- Sc$_5$IrIn$_4$ in P4/mmm, #123, (001) in-plane biaxial strain of +1%: PBEsol volume 20.7 Å³/atom
- Nb$_3$In in P4/mmm, #123: MACE-MPA-0 (machine-learned potential) elastic constant C44 65.73 GPa, Poisson's ratio (Hill average) 0.320, longitudinal speed of sound in a polycrystal 4.942 km/s, transverse speed of sound in a polycrystal 2.545 km/s, elastic Debye temperature 317.3 K